Computed values

LDA on r2SCAN+rVV10 geometries gives a freestanding HfO2 membrane with (101) faces and 6 cation layers, derived from the tetragonal P42/nmc polymorph (indices referred to a 3.6 × 3.6 × 5.2 Å cell, clean surfaces, 1 Ba substituting for Hf and 1 O vacancy per 45 Å² surface cell, dopants in the second cation layer from the surface) (remark: the same calculation in r2SCAN+rVV10 missed its lab check; the doped film is only metastable; includes the doped film's leaving its phase with the dopants in the middle) a segregation energy from the film's middle (negative if favorable) of -0.248 eV per Ba.